formula, space group, case, theory, remark, result, experiment
Ni2NbO5, "Pbca, No. 61", -, r2SCAN+U, -, energy of formation -1.91 eV/atom, -
(114) Mn4Cu2Au2N surface, "I4/mmm, No. 139", -, DFT-r2SCAN, -, surface energy 1.44 J/m2, -
Mn2TiTcO6, Pc, (001) surface, r2SCAN+U, may be polar, surface energy 1.42 J/m2, -
Rb2AgFeCl6, I4/m, -, r2SCAN+U+rVV10, -, net moment 0.00 μB/atom, -
Pb9Ti5O28, "P-1, No. 2", -, r2SCAN+U+rVV10, -, volume 12.3 Å³/atom, -
WZ AlAs, -, non-spin-polarized, r2SCAN+rVV10, -, energy of formation -0.60 eV/atom, "AlAs (zincblende, F-43m): formation enthalpy -116.3 kJ/mol, or -0.6027 eV/atom (300 K)"
VSe2, "F-43m, No. 216", -, r2SCAN+rVV10, -, net moment 0.38 μB/atom, -
CrTiF8, "P-1, No. 2", -, r2SCAN+U+rVV10, -, calculated least direct gap 1.52 eV, -